Calculated properties

[r²SCAN] BaAuSn3 [I4mm], (001) surface, ending in half a plane of Ba over Sn and, on the other side, ending in half a plane of Ba over Au: avg. surface energy γ_s = 0.70 J/m2, half the trace of the mean surface stress tensor (tensile positive) = 0.0 N/m
[r²SCAN] YNi3Al9 [R32], (10-11) surface, ending in Al over Al and Ni and, on the other side, ending in Al over Ni: avg. surface energy γ_s = 1.72 J/m2, half the trace of the mean surface stress tensor (tensile positive) = 1.9 N/m
[r²SCAN] Pt3Sb (101) surface [No. 139], Pt termination above Pt and Pt and, on the other side, Pt termination above Sb: avg. surface energy γ_s = 1.31 J/m2, half the trace of the mean surface stress tensor (tensile positive) = 2.0 N/m
[r²SCAN] Mg5Al7O16 (100) surface [No. 10], 2 O termination above 2 Al and, on the other side, Mg2Al2O4 termination above 2 O and MgAl: avg. surface energy γ_s = 1.92 J/m2, half the trace of the mean surface stress tensor (tensile positive) = -0.6 N/m
[r²SCAN] EuPtAs [I41md], (001) surface, ending in half a plane of Eu over As and, on the other side, ending in half a plane of Eu over Pt: avg. surface energy γ_s = 1.38 J/m2, half the trace of the mean surface stress tensor (tensile positive) = -1.2 N/m
[r²SCAN] Y5ScIn6 (011) surface [No. 71], Y termination above In, Y and In and, on the other side, In termination above Y: avg. surface energy γ_s = 1.12 J/m2, half the trace of the mean surface stress tensor (tensile positive) = 0.7 N/m
[r2SCAN+rVV10] ZnInAsTe [R3m], (10-11) surface, ending in Te over In and, on the other side, ending in Zn over As: avg. surface energy γ_s = 0.80 J/m2, half the trace of the mean surface stress tensor (tensile positive) = 0.2 N/m
[r²SCAN] Sr2SnO4 (110) surface [No. 138], Sr2SnO4 termination above O and, on the other side, O termination above Sr: avg. surface energy γ_s = 1.08 J/m2, filled surface-state level above E_v = 0.46 eV, energy of the lowest unoccupied surface state below the CBM = 0.64 eV, half the trace of the mean surface stress tensor (tensile positive) = 1.2 N/m
[r²SCAN] Ba9In4 (110) surface [No. 87], Ba termination above In: avg. surface energy γ_s = 0.45 J/m2, half the trace of the mean surface stress tensor (tensile positive) = 0.1 N/m
[r²SCAN] Ni7PdSi8 [P-1], (010) surface, ending in Si over Ni and Ni and, on the other side, ending in Ni over Si, Si, Ni, Si and Pd: avg. surface energy γ_s = 1.84 J/m2, half the trace of the mean surface stress tensor (tensile positive) = 2.1 N/m
[r²SCAN] WMo2Al (100) surface [No. 40], Mo termination above WMoAl and, on the other side, WMoAl termination above Mo: avg. surface energy γ_s = 3.06 J/m2, half the trace of the mean surface stress tensor (tensile positive) = 2.7 N/m
[r²SCAN] Ce5C6Br3 (20-1) surface [No. 12], Ce termination above C and, on the other side, Br termination above Br: avg. surface energy γ_s = 0.60 J/m2, half the trace of the mean surface stress tensor (tensile positive) = 0.2 N/m
[r²SCAN] Fe3CoSi4 (10-11) surface [No. 146], Fe termination above Si and FeSi and, on the other side, Fe termination above Si and CoSi: avg. surface energy γ_s = 2.15 J/m2, half the trace of the mean surface stress tensor (tensile positive) = 1.6 N/m
[r²SCAN] PrCuCd (11-21) surface [No. 189], half a layer of CuCd termination above 2 Cu and, on the other side, half a layer of CuCd termination above Pr: avg. surface energy γ_s = 1.04 J/m2, half the trace of the mean surface stress tensor (tensile positive) = 0.6 N/m
[r²SCAN] Pd16S7 (110) surface [No. 217], half a layer of Pd termination above S and, on the other side, half a layer of Pd termination above Pd: avg. surface energy γ_s = 1.07 J/m2, half the trace of the mean surface stress tensor (tensile positive) = 1.2 N/m
[r²SCAN] CaYRh2Zn (011) surface [No. 44], half a layer of Zn termination above Rh and Ca and, on the other side, half a layer of Zn termination above Rh and Y: avg. surface energy γ_s = 1.26 J/m2, half the trace of the mean surface stress tensor (tensile positive) = 0.8 N/m
[r²SCAN] AgMg2GaS4 [I-42m], (110) surface, ending in S over 2 Mg and, on the other side, ending in AgGaS2 over S: avg. surface energy γ_s = 0.59 J/m2, filled surface-state level above E_v = 0.19 eV, half the trace of the mean surface stress tensor (tensile positive) = 0.2 N/m
[r²SCAN] ZrPtZn5 (100) surface [No. 123], ZrPtZn2 termination above 3 Zn and, on the other side, 3 Zn termination above ZrPtZn2: avg. surface energy γ_s = 1.50 J/m2, half the trace of the mean surface stress tensor (tensile positive) = 0.4 N/m
[r²SCAN] La6FeCoIn2 (110) surface [No. 107], La2In2 termination above La4FeCo and, on the other side, La4FeCo termination above La2In2: avg. surface energy γ_s = 0.74 J/m2, half the trace of the mean surface stress tensor (tensile positive) = 0.7 N/m
[r²SCAN] Zr4AlC2 (010) surface [No. 63], 2 Zr termination above Zr and, on the other side, Zr termination above Al: avg. surface energy γ_s = 2.53 J/m2, half the trace of the mean surface stress tensor (tensile positive) = 0.6 N/m
[r²SCAN] Zr8Co2IrCu (110) surface [No. 21], Zr termination above Zr2CoIr and, on the other side, Zr termination above Zr2CoCu: avg. surface energy γ_s = 1.92 J/m2, half the trace of the mean surface stress tensor (tensile positive) = 1.5 N/m
[r²SCAN] TiNiCuIn (111) surface [No. 216], In termination above Ni and, on the other side, Cu termination above Ti: avg. surface energy γ_s = 1.84 J/m2, half the trace of the mean surface stress tensor (tensile positive) = 2.7 N/m
[r2SCAN+rVV10] Ag2Ga2Te3Se (001) surface [No. 5], Te termination above Ga and, on the other side, Ag termination above Te: avg. surface energy γ_s = 0.45 J/m2, half the trace of the mean surface stress tensor (tensile positive) = 0.2 N/m
[r²SCAN] Ca2MgRh4Ge3 (100) surface [No. 115], CaMgRh2Ge termination above CaRh2Ge2 and, on the other side, CaRh2Ge2 termination above CaMgRh2Ge: avg. surface energy γ_s = 1.32 J/m2, half the trace of the mean surface stress tensor (tensile positive) = 1.2 N/m